| crystal | case | theory | remark | result |
|---|---|---|---|---|
| surface reaction CCHCHCHCHC_ads → CCHCHCHCC_ads + H_ads on Ir(111) with 3.9 × 10¹⁴ cm⁻² of preadsorbed N | periodic surface cell of 1.03 square nanometres | harmonic transition-state theory on RPBE//rev-vdW-DF2 | the layer rearranges into a higher form than its reference, and a lower one may exist | base-10 logarithm of the forward reaction rate constant in s⁻¹ at 200 °C 1.6; base-10 logarithm of the forward reaction rate constant in s⁻¹ at 300 °C 3.8; base-10 logarithm of the forward reaction rate constant in s⁻¹ at 400 °C 5.4 |
| reaction RuO(chd)* → Ru(chd)* + O* on Ru(10-15) precovered with 11.8 O per nm² | 1.35 nm² cell, chd: 1,3-cyclohexadiene | harmonic transition-state theory on rev-vdW-DF2 | this method missed its lab check on clean surfaces' barriers; the layer rearranges into a higher form than its reference, and a lower one may exist; an adsorbed state may be short-lived; the search may have missed a lower arrangement of the layer; may be too fast, as any rise to the separated fragments isn't counted | base-10 logarithm of the forward reaction rate constant in s⁻¹ at 200 °C 11.8; base-10 logarithm of the forward reaction rate constant in s⁻¹ at 300 °C 12.0; base-10 logarithm of the forward reaction rate constant in s⁻¹ at 400 °C 12.1 |
| dissociation of adsorbed (CH3)2NNH2 into adsorbed CH3N(CH2)NH2 and H on Mo(110) with 2.3 preadsorbed Cp ligands per nm² | periodic surface cell of 1.75 square nanometres | harmonic transition-state theory on optB88-vdW//rev-vdW-DF2 | the same calculation in rev-vdW-DF2 missed its lab check on clean surfaces' barriers; may be too fast, as any rise to the separated fragments isn't counted | base-10 logarithm of the forward reaction rate constant in s⁻¹ at 200 °C 7.9; base-10 logarithm of the forward reaction rate constant in s⁻¹ at 300 °C 8.7; base-10 logarithm of the forward reaction rate constant in s⁻¹ at 400 °C 9.3 |
| reaction CH3OH* → CH3O* + H* on Rh(211) precovered with 1.7 hfac per nm² | 1.78 nm² cell, hfac: hexafluoroacetylacetonate | harmonic transition-state theory on rev-vdW-DF2 | this method missed its lab check on clean surfaces' barriers; the layer has a lower arrangement that the search missed; the search may have missed a lower arrangement of the layer | base-10 logarithm of the forward reaction rate constant in s⁻¹ at 200 °C 4.3; base-10 logarithm of the forward reaction rate constant in s⁻¹ at 300 °C 5.8; base-10 logarithm of the forward reaction rate constant in s⁻¹ at 400 °C 7.0; log10 of the reverse rate constant in s⁻¹ at 300 °C, per site at unit coverages 3.3 |